Hf diffusion along the coincidence interface of Cu(111) with Ta-terminated WC-type TaN(0001), matched at 4:3 surface cells, rotated by 30°, TaN strained by -0.6% and -0.6% by PBEsol (remark: the same calculation in r2SCAN missed its lab check; an idealized interface) => solute segregation energy from the preferred site in bulk copper (negative for binding) -0.10 eV